First-principles data

crystal, space group, case, theory, remark, result
Pt3TiSSe7, "Pm, monoclinic", "Br replacing Se (site 6 of 7), 14.3% Br", r2SCAN+rVV10, -, density of states within about 0.4 eV of the Fermi energy 0.317 states/eV per atom
FeCdO2, "R-3m, rhombohedral", "N replacing O, 7.14% N", PBE, -, density of states within about 0.4 eV of the Fermi energy 0.512 states/eV per atom; DOS spin polarization near E_F -91.90 %; net spin magnetization integrated over the cell 29.33 μB; highest spin magnetic moment among all atomic sites 3.686 μB
Ta3HfC4, "R-3m, rhombohedral", "neutral H interstitial, under +3% of biaxial strain in the (111) plane, 32-atom cell", PBE, -, density of states within about 0.4 eV of the Fermi energy 0.313 states/eV per atom
AgCuAl2, P4mm, "Li substituting for Ag, 1 in 8", PBEsol, doubtful, density of states within about 0.4 eV of the Fermi energy 0.389 states/eV per atom
IrTaO4, "Pmn21, orthorhombic", -, PBEsol, -, density of states within about 0.4 eV of the Fermi energy 0.352 states/eV per atom
PdPtSi, "F-43m, cubic", "neutral Pt vacancy, 24-atom cell", rev-vdW-DF2, -, density of states within about 0.4 eV of the Fermi energy 0.420 states/eV per atom
Al6Cu, "C2/m, monoclinic", "neutral B interstitial, 35-atom cell", PBE, -, density of states within about 0.4 eV of the Fermi energy 0.370 states/eV per atom
Mo2W2TaC5, "P3m1, trigonal", "Nb replacing W (site 1 of 2), 1 in 8", PBEsol, -, density of states within about 0.4 eV of the Fermi energy 0.330 states/eV per atom
WSiC2, "P63mc, hexagonal", "neutral C vacancy (4-fold site), 32-atom cell", PBE, -, density of states within about 0.4 eV of the Fermi energy 0.409 states/eV per atom
cubic perovskite MoBaO3, "Pm-3m, cubic", "N replacing O, 8.33% N", r²SCAN, -, density of states within about 0.4 eV of the Fermi energy 0.349 states/eV per atom
ZrWSb2Cl2, "P-6m2, hexagonal", -, AM05, -, density of states within about 0.4 eV of the Fermi energy 0.444 states/eV per atom
BaAlSi, P-6m2, -, LDA, -, density of states within about 0.4 eV of the Fermi energy 0.564 states/eV per atom
Al2CoRh, "P4/mmm, tetragonal", "Cu replacing Rh, 1 in 8", PBE, -, density of states within about 0.4 eV of the Fermi energy 0.438 states/eV per atom; DOS spin polarization near E_F 6.34 %; highest spin magnetic moment among all atomic sites 0.191 μB
CuGaInO4, "R3m, rhombohedral", -, PBEsol, doubtful, density of states within about 0.4 eV of the Fermi energy 0.285 states/eV per atom; DOS spin polarization near E_F -56.81 %
W2ZrHf2N5, "Imm2, orthorhombic", -, r²SCAN, -, density of states within about 0.4 eV of the Fermi energy 0.309 states/eV per atom
Sn2Si3C4Ge, "Cm, monoclinic", -, PBE, doubtful, density of states within about 0.4 eV of the Fermi energy 0.174 states/eV per atom